At the r2SCAN+rVV10 level, C<sub>7</sub>H<sub>3</sub>F<sub>3</sub>O<sub>2</sub> [No. 14] shows an energy of formation of -0.68 eV/atom.
According to r2SCAN, TiVMnFe [P4mm] has an energy of formation of -0.17 eV/atom.
According to r2SCAN, ScZrCS [P-6m2] has an energy of formation of -1.53 eV/atom.
According to r2SCAN+rVV10, In<sub>3</sub>SnSe<sub>4</sub> [No. 139] has an energy of formation of -0.51 eV/atom.
According to r2SCAN+rVV10, PrO(NO<sub>3</sub>) [No. 39] has an energy of formation of -1.79 eV/atom.
According to r2SCAN, LaGa<sub>2</sub>Al<sub>3</sub> [No. 12] has an energy of formation of -0.38 eV/atom.
According to r2SCAN+rVV10, C<sub>13</sub>H<sub>10</sub>Cl<sub>2</sub>O<sub>3</sub> [No. 2] has an energy of formation of -0.21 eV/atom.
According to r2SCAN+rVV10, CsKAgBr<sub>3</sub> [No. 11] has an energy of formation of -1.46 eV/atom.
At the r2SCAN level, La2Rh4PdSn3 [P-4m2] shows an energy of formation of -0.74 eV/atom.
At the r2SCAN level, Zr<sub>8</sub>Co<sub>2</sub>IrCu [No. 21] shows an energy of formation of -0.28 eV/atom.
According to r2SCAN+U+rVV10, TlAgFe2I8 [C2/m] has an energy of formation of -0.31 eV/atom.
According to r2SCAN, ScMo<sub>2</sub>Mn<sub>9</sub> [No. 5] has an energy of formation of 0.09 eV/atom.
At the r2SCAN level, Ba2CdNpO6 [P21/c] shows an energy of formation of -2.89 eV/atom.
According to r2SCAN+rVV10, SrPb<sub>2</sub>SnCl<sub>8</sub> [No. 47] has an energy of formation of -1.73 eV/atom.
According to r2SCAN, Ta<sub>5</sub>Mo<sub>4</sub>Pt [No. 123] has an energy of formation of -0.28 eV/atom.
At the r2SCAN+U level, AcCo<sub>4</sub>O<sub>8</sub> [No. 12] shows an energy of formation of -1.65 eV/atom.